DFT results

Crystal & System & Functional & Remark & Result \\
\hline
ZrO$_2$ in the polar orthorhombic Pca2_1 phase & (001) film at -3% biaxial strain, single domain, axis 1 the long one and 3 along the polarization as counted from fluorite & DFT (r2SCAN) & not checked against measurements; functionals disagree widely & piezoelectric modulus d$_{33}$,f of a laterally clamped film along the surface normal -0.84 pm/V \\
gaseous Sb(tBu)Cl2 & - & PBE0-D3(BJ) & - & Sb-C bond length (central atom to ligand) 2.187 Å; Sb-Cl bond length (central atom to ligand) 2.354 Å; IAO partial charge of the central Sb atom 0.92 e; q(Sb) of the central atom from Bader analysis 1.37 e \\
gas-phase ion-pair formation e⁻ + InMe2(dmp) → InMe2⁻ + dmp⁺ (rearranged) + e⁻ & dmp: 3-dimethylaminopropyl & PBE0-D3(BJ)//ωB97X-D3(BJ) & not checked against measurements & thermochemical threshold at 0 K 6.97 eV \\
clean (110) surface of tungsten & reaction Hf(OtBu)4 → Hf(OtBu)3* + OtBu* (Hf(OtBu)4 = tetrakis(tert-butoxo)hafnium) at a full inhibitor layer of butanethiol (bound by BuSH → C4H9* + S* + ½ H2; 2.7 per nm²), 1.48 nm² cell, gas at 10 Pa & transition-state theory on r2SCAN+rVV10 & not checked against measurements; the inhibitors move aside, over an unknown barrier; with estimated vibrations & lg(A/s⁻¹) for the forward reaction of the adsorbed reactant, T = 250 °C 9.8; decadic logarithm of the rate coefficient in s⁻¹ for reaction out of the adsorbed state at 250 °C -20.9 \\